Calculations on MoCl5 on hydroxyl-covered monoclinic HfO2 (-111) with μ1-OH, bridging OH and H2O densities of 2.3, 2.3 and 2.3 nm⁻², respectively (coverage 0.76 × 10¹⁴ cm⁻², molecular state) with ωB97M-V//r2SCAN+rVV10 (remark: not checked against measurements; partly dissociated, with a bond stretched by over 18%; a bond of the surface opens) yield an adsorption energy E_ads (negative = exothermic) of -3.37 eV.
With ωB97M-V/SMD//B3LYP-D4, we obtain for the first intermediate in the aqueous cleavage of the B-N bond of B(NH2)(OH)-NHB(NH2)2 (a cluster model of boron nitride) by HF2⁻ (3 further explicit waters, etchant at 1 mol/L, associative path; at this point: adduct) a B-N Wiberg bond order (bond to the leaving group) of 0.85, an IAO atomic charge at the B centre of 0.89 e, an intrinsic atomic orbital (IAO) charge of the departing nitrogen of -0.87 e and a Wiberg bond index of the newly formed B–F bond of 0.69.